Simulation summary

Within optB88-vdW, the neutral C vacancy (next to 1 Nb and 5 Ta) in TiTa3NbC5 (Cm, #8) (30-atom cell, from the pure elements) (remark: doubtful: it includes the strain energy of another functional's geometry) is found to have a defect formation energy of 0.71 eV.

The neutral S vacancy (next to 6 Ti) in ZrTi3C2S2 (P3m1, #156) (32-atom cell, from the pure elements) was studied in DFT-LDA (remark: doubtful: it includes the strain energy of another functional's geometry), where its defect formation energy equals 4.47 eV.

Within PET-OMat-S (machine-learned potential), a neutral Ag-on-Au antisite defect in Au2Ag7InSn2 (Amm2, #38) (36-atom cell, from the pure elements) is found to have a defect formation energy of 0.12 eV.

A neutral interstitial H atom in RhCo3Al4 (P4/mmm, #123) (32-atom cell, from the pure elements) was studied in PET-OMat-S (machine-learned potential), where its defect formation energy equals 0.66 eV.